Computed values

Calculations on the monoclinic Ca2PdAu (0 1 0) surface in P2_1/m (8.9 Å film) with DFT-HSE06 yield a computed band gap of 0.00 eV.